Calculations on a free-standing (001) film of 6 cation layers cut from antipolar orthorhombic (Pbca) ZrO2 (indexed on a 10.1 × 5.3 × 5.1 Å cell, bare, doped with 2 N for O and 1 O vacancy per 53 Å² cell, dopants in the second cation layer) with r²SCAN+rVV10 (remark: not checked against measurements; includes a lasting rearrangement of the host; includes a move of the O vacancy to the surface) yield a mean number of cations bound to N of 4, an average N bond length of 2.135 Å, an average Bader effective charge of N of -1.69 e, a shortest interatomic distance d(N–N) of 3.55 Å, a minimum distance between N and the oxygen vacancy of 4.62 Å and an average change in bond vectors far from the dopants of 0.08 Å.